First-principles data

| compound | symmetry | case | lab value | functional | result |
|---|---|---|---|---|---|
| Sc5NCl8 | C2/m | neutral Sc vacancy (12-fold site), 28-atom cell, from the pure elements | - | DFT-r2SCAN | formation energy 1.64 eV |
| Mg₂Al₂Se₅ | P3̄m1 | 2D sheet, layer number N = 1 | - | rVV10 | electron affinity 3.62 eV |
| Nb₂RuCo₃ | P6₃/mmc | - | - | PBEsol+DMFT | largest lasting moment of a d shell in the paramagnet 0.323 μB; largest instantaneous moment of a d shell 1.757 μB; mass enhancement of the quasiparticles 1.416 |
| moncheite (PtTe₂) | - | substitutional Ge impurity at the Pt site (Ge_Pt), 1 in every 9 substituted | - | DFT-r2SCAN | lattice constant a 4.032 Å; lattice constant c 5.612 Å; mean distance from the doped site to its 6 nearest neighbours 2.803 Å; change in volume per atom 0.728 % |
| Hf₃ZrPd₂(110) surface | P4mm | t_film = 9.3 Å | - | DFT-PBEsol | density of states within about 0.2 eV of the Fermi level 0.946 states/eV per atom |
| Ga₃Al₂PAs₄ | Cm | - | - | DFT (LDA) | electron effective mass 0.07 m_e |
| YbNi₂As₂ | Fmmm | - | - | DFT-HSE06 | volume 16.1 Å³/atom |
| Ca5PdAu4 | P4/mmm | - | - | DFT-PBEsol | shear modulus (Hill average) 24.80 GPa; Young's modulus (Hill average) 65.25 GPa; elastic constant C11 83.88 GPa; elastic constant C12 45.28 GPa; elastic constant C13 46.32 GPa; elastic constant C33 86.99 GPa |
| Hf₂NbCN₂ | I4mm | substitutional Zr impurity at the Hf site (Zr_Hf) (next to 4 C and 2 N), 1 in every 10 substituted | - | TM | density of states within about 0.4 eV of the Fermi level 0.310 states/eV per atom |
| La₃UAs₄ | Pm3̄m | - | - | DFT-PBEsol | density of states within about 0.4 eV of the Fermi level 1.005 states/eV per atom; spin polarisation near the Fermi level 78.37 %; shear modulus (Hill average) 43.85 GPa; Young's modulus (Hill average) 110.1 GPa; highest zone-centre vibration of the computed cell 184.3 cm⁻¹; largest spin moment on one atom 2.206 μB |
| CeGa2 | P6/mmm | - | a = 4.321, c = 4.32 Å (C32) | DFT-PBEsol | lattice constant a 4.222 Å; lattice constant c 4.121 Å |
| WSTe | Cm | substitutional Cl impurity at the Te site (Cl_Te) (site 2 of 4), 12.5% Cl-doped | - | DFT-HSE06 | calculated gap between filled and empty levels 0.000 eV |